compound & symmetry & functional & result \\
\hline
WCo$_{2}$Ni & P4/mmm & LDA & average DOS within approximately ±0.2 eV of the Fermi level 0.530 states/eV per atom; mean Fermi speed 2.359 10⁵ m/s \\
ReAgF6 & R-3 & WC & average DOS within approximately ±0.2 eV of the Fermi level 0.794 states/eV per atom; spin polarization around the Fermi energy 100 %; largest single-site spin moment (m$_{max}$) 1.431 μB \\